Calculated properties

## HfSnO4 (Cmmm, #65), pressure: 3 GPa
PET-MAD-S 1.6 (machine-learned potential) results
remark: without LO-TO splitting
maximum zone-center phonon frequency (no LO-TO splitting): 795 cm^-1

## CaIrAs (P-6m2, #187)
DFT-PBEsol results
bulk resistivity × MFP, basal plane: 7.881 10⁻¹⁶ Ω m²
(ρλ)_c: 27.10 10⁻¹⁶ Ω m²

## Mg2PtCu (Fm-3m, #225)
PET-MAD-S 1.6 (machine-learned potential) results
isotropic shear modulus μ (Hill approximation): 27.21 GPa
VRH Young's modulus: 74.49 GPa
C11: 166.1 GPa
C12: 25.70 GPa
C13: 91.17 GPa
C33: 101.4 GPa

## CaIr2SiP (I4mm, #107)
DFT-PBEsol results
C33: 254.1 GPa
C44: 89.55 GPa
isotropically averaged Drude plasma energy: 3.956 eV
in-plane Drude plasma frequency: 3.646 eV
ωp ∥ c: 4.512 eV
⟨ρλ⟩ (orientational average): 18.94 10⁻¹⁶ Ω m²

## LiCa2La3Co3Cu3 (C2)
DFT (LDA) results
remark: doubtful: it includes the strain energy of another functional's geometry
formation energy from the elements: 0.01 eV atom⁻¹

## FeScF6 (R-3, #148)
PBEsol+SOC results
magnetic moment: 0.62 μB/atom

## ordered Mg0.25Hg0.75S0.5Te0.5 (Amm2, #38)
SCAN+rVV10 results
atomic volume: 29.0 Å^3/atom

## BeAg2I3Br (Cm)
DFT-PBEsol results
hole effective mass (harmonic mean over directions): 0.629 m₀
isotropic shear modulus μ (Hill approximation): 6.37 GPa
VRH Young's modulus: 17.07 GPa
highest Gamma-point phonon wavenumber of the calculated cell: 479.2 cm^-1
enthalpy of mixing ΔH_mix from the I-42m end members BeAg2I4 and BeAg2Br4: 0.586 meV per atom
Poisson's ratio (Voigt–Reuss–Hill average): 0.339